We ran rev-vdW-DF2 on the reaction Ru(C6H6)(chd)* → Ru(cyclo[CCHCHCHCHCH])(chd)* + H* on Al-terminated RuAl(100) precovered with 16.1 H per nm² (1.61 nm² cell, chd: 1,3-cyclohexadiene) (remark: this method missed its lab check on clean surfaces' barriers; the barrier may be too high, as the path starts above the reactants' lowest state; any barrier to entering the layer is left out) and found that its energy of the transition state relative to the gas-phase reactant is -0.23 eV.
When a Cl atom (bonded to Cl) of intact adsorbed Cl2 on pristine (101) facet of anatase TiO2 (surface coverage 0.86 nm⁻²) is calculated with r2SCAN on r2SCAN+rVV10 geometries, the Bader charge of Cl (ground state) is 0.03 e.